First-principles data

## monoclinic Tl3Mg2SbTe6 in No. 12
r2SCAN+rVV10 results
density of states at the Fermi level: 0.49 per eV per atom

## SrPt2As2 in P21/c
r²SCAN results
density of states at the Fermi level: 0.56 per eV per atom

## orthorhombic Ca3Zn2 in No. 71
r²SCAN results
density of states at the Fermi level: 0.75 per eV per atom

## cubic VRe in No. 221
r²SCAN results
density of states at the Fermi level: 0.43 per eV per atom

## orthorhombic In2GaSn3 in No. 65
r²SCAN results
density of states at the Fermi level: 0.48 per eV per atom

## triclinic Pt4Cu5Al in No. 2
r²SCAN results
density of states at the Fermi level: 0.34 per eV per atom

## orthorhombic HfZrCuSi4 in No. 63
r²SCAN results
density of states at the Fermi level: 0.25 per eV per atom

## orthorhombic Zr3FeZn in No. 69
r²SCAN results
density of states at the Fermi level: 0.82 per eV per atom